* hexagonal ZrO (space group P-62m), +1.6% uniaxial strain along [1-100]: HSE12 min. optical phonon freq. at Γ (imag. as negative) 197.4 cm⁻¹
* niobium molybdenum sulfide (NbMoS4) (space group Amm2): rVV10 min. optical phonon freq. at Γ (imag. as negative) 144.7 cm⁻¹
* Cd3ZnSeTe3 (space group R3m): PBEsol min. optical phonon freq. at Γ (imag. as negative) 24.09 cm⁻¹
* As5 B2 Ga4 Sb1 (space group P3m1): PBEsol min. optical phonon freq. at Γ (imag. as negative) 39.99 cm⁻¹
* Zn4SSe2Te (space group Cmmm): PBEsol min. optical phonon freq. at Γ (imag. as negative) -65.74 cm⁻¹
* lanthanum iridium telluride (La2IrTe) (space group R-3m): optB88-vdW min. optical phonon freq. at Γ (imag. as negative) 70.71 cm⁻¹
* Al1 B1 Ga4 N6 (space group R3), +2% [0001] uniaxial strain: PBEsol min. optical phonon freq. at Γ (imag. as negative) 158.6 cm⁻¹, direction-averaged optical dielectric constant 5.660, zero-frequency electronic refractive index (directional average) 2.379, birefringence n_∥ − n_⊥ relative to the optic axis 0.098
* AgAlSe2 (space group P42/m): PBEsol min. optical phonon freq. at Γ (imag. as negative) 28.32 cm⁻¹
* LiCd2GaS4 (space group I-42m), -3% biaxial strain in the (001) plane: PBEsol min. optical phonon freq. at Γ (imag. as negative) 65.48 cm⁻¹
* ordered CuGa0.5Al0.5Se0.5S1.5 (space group P1): GAM min. optical phonon freq. at Γ (imag. as negative) 65.83 cm⁻¹
* C1 N3 Ti1 W3 (space group P4mm): PET-OMAD-S (machine-learned potential) min. optical phonon freq. at Γ (imag. as negative) 66.12 cm⁻¹
* O1 Se3 Sr4 (space group Pmmm): PBEsol min. optical phonon freq. at Γ (imag. as negative) -133.2 cm⁻¹, direction-averaged optical dielectric constant 5.256, zero-frequency electronic refractive index (directional average) 2.293
* ordered Ga0.6Al0.4P0.6As0.4 (space group R3m): PBEsol min. optical phonon freq. at Γ (imag. as negative) 51.47 cm⁻¹, κ_l,avg (300 K) 29.66 W/m-K, lattice thermal conductivity perpendicular to the c axis at 300 K 35.07 W/m-K, c-axis κ_lat at 300 K 18.84 W/m-K, κ_l,avg (300 K, no isotope scattering) 30.15 W/m-K
* Zr2Fe2Al intermetallic (space group Immm), ε = +3% along [100], all other strain components zero: EAM (force field) min. optical phonon freq. at Γ (imag. as negative) 64.78 cm⁻¹
* Ni2PtAl3 intermetallic (space group Cmmm), lattice parameters set to Ni2CuAl3 values: HSE06 min. optical phonon freq. at Γ (imag. as negative) 89.30 cm⁻¹
* cesium beryllium arsenide (CsBeAs) (space group P-6m2): WC min. optical phonon freq. at Γ (imag. as negative) 70.42 cm⁻¹
* As2 Cu1 In3 S2 (space group P-4m2): PBEsol min. optical phonon freq. at Γ (imag. as negative) 40.68 cm⁻¹
* Ba2 F2 S1 (space group P-3m1): vdW-DF-C09 min. optical phonon freq. at Γ (imag. as negative) 78.01 cm⁻¹
* HfTiSe2Te2 (space group Pm), +1.5% biaxial strain in the (100) plane: r²SCAN+D3(BJ) min. optical phonon freq. at Γ (imag. as negative) 73.31 cm⁻¹
* Ba3 O1 Si1 (space group Imma): PBEsol min. optical phonon freq. at Γ (imag. as negative) 14.36 cm⁻¹
* lanthanum gallium carbide (La2Ga3C) (space group Imm2): HSE06 min. optical phonon freq. at Γ (imag. as negative) -87.77 cm⁻¹
* FeNi2Ag intermetallic (space group R-3m): PBEsol min. optical phonon freq. at Γ (imag. as negative) 70.76 cm⁻¹
* InBiO2 (space group P63/mmc), -2.4% biaxial strain in the (11-20) plane: PET-OMat-S (machine-learned potential) min. optical phonon freq. at Γ (imag. as negative) 22.87 cm⁻¹
* Sb3GaSe2S2Te2 (space group Cm): r²SCAN+D3(BJ) min. optical phonon freq. at Γ (imag. as negative) 36.32 cm⁻¹